Computed values

Compound	Symmetry	System	Functional	Remark	Surface formation energy [J m⁻²]
Sr3Mg2As2Se2(10-17) surface	R-3m	-	r²SCAN+rVV10	-	0.6
La2Th2O7	Fd-3m	(211) surface	r²SCAN+rVV10	-	1.4
Li2HgAl2S5(001) surface	C2	-	r2SCAN	-	0.5
ScRhTe	P63mc	(11-22) surface	r2SCAN	may be polar	1.1
NaTbS2(0001) surface	R-3m	-	r2SCAN	-	0.6
BaSrBiTaO6	Pc	(010) surface	r2SCAN	-	0.7
GdSc22AlTe12S24(010) surface	Pm	-	r²SCAN+rVV10	-	0.5
NiCuSb2	P-3m1	(01-11) surface, no spin	r2SCAN	-	0.8
HfW7(321) surface	Im-3m	-	r2SCAN	-	3.5
AgTcO3(11-23) surface	R-3c	-	r2SCAN	perhaps lowered by a distortion	0.8
Nb5WOs2(10-11) surface	P3121	-	r2SCAN	-	2.9
Ge2Te2Se(150) surface	Cmc21	-	r²SCAN+rVV10	-	0.3
LaNi2B2C(213) surface	I4/mmm	spin-unpolarized	r2SCAN	-	1.6
In4SnBi4	I4/m	(101) surface	r²SCAN+rVV10	perhaps lowered by a distortion	0.3
ZnBe3Se4(102) surface	I-42m	-	r²SCAN+rVV10	-	0.7
SrPbTe2(10-14) surface	R-3m	-	r²SCAN+rVV10	-	0.4
Ag4CuCd7In4Se15At(100) surface	P1	-	r2SCAN	may be polar	0.3
Mg2VB4	R-3m	(0001) surface	r2SCAN	-	1.0
Heusler Co2NbAl(110) surface	Fm-3m	-	r2SCAN	-	2.6
GeSiB5(31-1) surface	C2	-	r2SCAN	may be polar	2.3
SrNiO2	Pnma	(112) surface, no spin	r2SCAN	-	1.2
AgAu2TaSe4	P-42m	(001) surface	r²SCAN+rVV10	-	0.4
Cs2TeO4(013) surface	Pnma	-	r2SCAN	-	0.2
W3Mo3Al2(10-11) surface	R32	-	r2SCAN	-	3.0